HSE06 hybrid DFT gives NiNpO6Pd (P-31c) a theoretical band gap of 2.53 eV.

HSE06 hybrid DFT predicts that MgPa2O6 (Pnnm) has a theoretical band gap of 4.71 eV.

r2SCAN meta-GGA gives InIrSr2 (Amm2) a theoretical band gap of 0.00 eV.

r2SCAN meta-GGA gives AuGaNb3 (P213) a theoretical band gap of 0.00 eV.

r2SCAN+rVV10 gives Bi2Si2Y5 (Cmce) a theoretical band gap of 0.00 eV.

r2SCAN meta-GGA predicts that Co6Fe2NiY3 (R-3m) has a theoretical band gap of 0.00 eV.

HSE06 hybrid DFT gives fluoro-tremolite Ca2F2Mg5O22Si8 a theoretical band gap of 7.06 eV.

HSE06 hybrid DFT gives CsCu3F12Na4 (Im-3) a theoretical band gap of 0.00 eV.

HSE06 hybrid DFT predicts that CdNa6Si2 (C2/m) has a theoretical band gap of 0.16 eV.

r2SCAN meta-GGA gives Al3CoGe2Y3 (P-62m) a theoretical band gap of 0.00 eV.

r2SCAN meta-GGA predicts that NiPtSi2Sr (I-4m2) has a theoretical band gap of 0.00 eV.

r2SCAN meta-GGA predicts that Ca2KN4Tc (Pmn21) has a theoretical band gap of 2.62 eV.

r2SCAN meta-GGA predicts that Bi2Pd2Te (Cmc21) has a theoretical band gap of 0.00 eV.

HSE06 hybrid DFT predicts that Mg3O(OH)4 (P-3m1) has a theoretical band gap of 5.84 eV.

HSE06 hybrid DFT gives BiNb6Te8 (P-3) a theoretical band gap of 0.00 eV.

HSE06 hybrid DFT gives CaCuP2O7 (P21/c) a theoretical band gap of 4.30 eV.

HSE06 hybrid DFT predicts that NaCd2Zn2As3 (R-3m) has a theoretical band gap of 0.43 eV.

GW (G0W0 from r2SCAN) gives antifluorite lithium telluride a theoretical band gap of 4.18 eV.

r2SCAN meta-GGA gives NH4YbP2O7 (P21/c) a theoretical band gap of 0.98 eV.

HSE06 hybrid DFT predicts that Li3Pd2Sb (I41/amd) has a theoretical band gap of 0.00 eV.

HSE06 hybrid DFT gives Br8CaGe3 (R-3m) a theoretical band gap of 3.14 eV.

HSE06 hybrid DFT predicts that Al2CaO7Sb2 (R32) has a theoretical band gap of 4.31 eV.

r2SCAN+rVV10 gives C4H14Cl2N2Pd (P21/c) a theoretical band gap of 2.75 eV.

HSE06 hybrid DFT gives AgF7Sr3 (Cmcm) a theoretical band gap of 4.31 eV.